With SCAN+rVV10, we obtain for Ge substituting for P (site 2 of 5) in SbP5 in Cm (1 in 30) (remark: doubtful: it includes the strain energy of another functional's geometry) a substitution energy of -0.02 eV.
With HISS, we obtain for a neutral I vacancy (next to 3 Sr) in a sheet of Sr2CaI6 (45-atom cell) (remark: doubtful) an ionization energy of 4.32 eV.
Calculations on V3Ru5 in Pbam with DFT (PBEsol) yield a lowest optical phonon at the zone centre (negative if imaginary) of 77.49 cm⁻¹.
With DFT (r2SCAN), we obtain for a Br atom occupying an O lattice site in rutile titanium(IV) oxide (1-in-32 replacement) a lattice constant a of 4.682 Å, a lattice constant c of 2.972 Å, a mean distance from the doped site to its 3 nearest neighbours of 2.439 Å and a change in volume per atom of 4.279 %.
Calculations on a Cd atom occupying an Au lattice site in cubic RhNiAuIn intermetallic in #216 (1-in-8 replacement) with DFT (r2SCAN) yield a density of states within about 0.4 eV of the Fermi level of 0.528 states/eV per atom.
With r²SCAN+SOC, we obtain for the (101) surface of tetragonal barium ruthenium phosphide (BaRuP) in #129 (thickness t = 7.4 Å) (remark: doubtful: it includes the strain energy of another functional's geometry) a surface energy of 0.94 J/m2.
Calculations on TaPtSSe3 in P3m1 with r²SCAN+D3(BJ) yield a lattice constant a of 3.569 Å and a lattice constant c of 11.77 Å.
With DFT (PBEsol), we obtain for the (110) surface of cubic sodium radium iridium hydride (NaRaIrH6) in #216 (thickness t = 8.4 Å) (remark: doubtful: the cells may differ in a second way, such as a distortion that only some of them made, so their differences needn't come from the stated change) an ionization energy of 4.62 eV.
Calculations on orthorhombic Pb6SeTe5 in #47 with HISS yield a calculated widest gap near the Fermi level of 1.001 eV and a calculated gap between filled and empty levels of 1.001 eV.
With DFT (PBEsol), we obtain for RuFeSi in Cmcm a net moment of 0.67 μB/atom.
With PET-OMat-S (machine-learned potential), we obtain for Ag substituting for Cd in CdZn3O4 in Pmn21 (1 in 4) a substitution energy of 2.62 eV.
Calculations on a Bi atom occupying a Te lattice site (site 2 of 2) in rhombohedral TaTe2H in #160 (1-in-32 replacement) with DFT (LDA) (remark: doubtful: it includes the strain energy of another functional's geometry) yield a substitution energy of 1.67 eV.
Calculations on orthorhombic barium hafnium selenide (BaHfSe3) in #63 with DFT (LDA) yield a calculated widest gap near the Fermi level of 0.200 eV and a calculated gap between filled and empty levels of 0.200 eV.
Calculations on P substituting for As in CuGeAsS in R3m (6.25% P) with hybrid DFT (HSE06) yield a density of states within about 0.4 eV of the Fermi level of 0.022 states/eV per atom.
Calculations on a (110)-oriented slab of strontium manganese zirconium nitride (SrMnZrN3) (approximately 9 Å thick, indexed in the ordered unit cell, with Pb on the outermost Sr sites) with hybrid DFT (HSE06) yield a net moment of 0.39 μB/atom.
With BEEF-vdW, we obtain for monoclinic strontium magnesium carbide (SrMgC4) in #12 (remark: doubtful: it includes the strain energy of another functional's geometry) an energy of mixing from MgC2 and SrC2 in the C2/m structure of 0.272 meV/atom.
With DFT (r2SCAN), we obtain for the (10-10) surface of CoAl6Ge2 in P-62m (11.5 Å film) a mean distance to the nearest neighbour of 2.466 Å, a distance between the film's outermost nuclei of 9.858 Å and a shortest distance between two atoms of 2.398 Å.
Calculations on a neutral O vacancy (site 3 of 5) in monoclinic NaBaScSi2O7 in #11 (24-atom cell, μi = μi(pure element)) with MACE-MPA-0+D3(BJ) (machine-learned potential) yield a defect formation energy of 6.38 eV.
With DFT (r2SCAN), we obtain for an Au atom occupying a Rh lattice site (site 1 of 3) in tetragonal yttrium rhodium aluminum germanide (Y2Rh4AlGe3) in #115 (12.5% Au doping) a lattice constant a of 4.122 Å, a lattice constant c of 10.42 Å, a mean distance from the doped site to its 4 nearest neighbours of 2.592 Å and a change in volume per atom of 1.256 %.
With hybrid DFT (HSE06), we obtain for the (111) surface of cubic cobalt nitride (Co8N) in #225 (thickness t = 16.4 Å) (remark: doubtful: the cells may be in different spin or electronic states, so their differences needn't come from the stated change) a density of states within about 0.2 eV of the Fermi level of 0.191 states/eV per atom, a spin polarisation near the Fermi level of 38.26 % and a largest spin moment on one atom of 2.191 μB.
Calculations on Co substituting for Ge in MgGeAs2 in I-42d (1 in 10) with DFT (r2SCAN) yield a lattice constant a of 5.955 Å, a lattice constant c of 11.04 Å, a mean distance from the doped site to its 4 nearest neighbours of 2.318 Å and a change in volume per atom of -0.752 %.
When undoped Cu2HgSnSe4 (stannite, I-42m) is measured, the band gap is 0.17 eV (300 K, direct). Calculations on Cl substituting for Se in stannite Cu2HgSnSe4 in I-42m (1 in 16) with hybrid DFT (HSE06) yield a calculated widest gap near the Fermi level of 0.206 eV, a calculated gap between filled and empty levels of 0.206 eV, a net spin moment of the cell of 1 μB and a largest spin moment on one atom of 0.201 μB.
Calculations on a Nb atom occupying a Hf lattice site in cubic K2HfTeO6 in #225 (1-in-4 replacement) with DFT (r2SCAN) (remark: doubtful) yield a substitution energy of 3.43 eV.
Calculations on the (100) surface of RbKSc2As2O in I4mm (8.7 Å film) with hybrid DFT (HSE06) yield a calculated band gap of 0.65 eV.
With DFT (PBEsol), we obtain for a Hf atom occupying a Zr lattice site in rhombohedral yttrium zirconium oxide (Y3ZrO) in #166 (1-in-7 replacement) a substitution energy of 0.17 eV.
Calculations on the (10-10) surface of YPt2Sn in P63/mmc (3.9 Å film) with DFT (r2SCAN) yield a surface energy of 1.76 J/m2.
With DFT (LDA), we obtain for the (110) surface of TaNiAl2 in P4/mmm (4.0 Å film) a work function of 4.55 eV.
Calculations on the (11-20) hexagonal ordered Ba0.5Ca0.5Ni2Ge surface in #187 (thickness t = 4.1 Å) with r²SCAN+rVV10 (remark: doubtful) yield a density of states within about 0.2 eV of the Fermi level of 0.436 states/eV per atom.
With HISS, we obtain for the (100) tetragonal plutonium oxide chloride surface in #129 (thickness t = 3.9 Å) a net moment of 1.67 μB/atom.
Calculations on a Si atom occupying an In lattice site in chalcopyrite In0.5Ga0.5Sb (1-in-8 replacement) with DFT (r2SCAN) yield a lattice constant a of 6.358 Å, a lattice constant c of 12.51 Å, a mean distance from the doped site to its 4 nearest neighbours of 2.669 Å and a change in volume per atom of -0.792 %.
Calculations on the (100) surface of tetragonal barium cobalt rhodium germanide (BaCoRhGe2) in #119 (thickness t = 4.1 Å) with DFT (PBEsol) yield a surface energy of 1.31 J/m2.
Calculations on a Pb atom occupying a Cu lattice site in orthorhombic calcium scandium copper selenide (CaScCuSe3) in #63 (1-in-6 replacement) with SevenNet-0 (machine-learned potential) yield a substitution energy of 2.01 eV.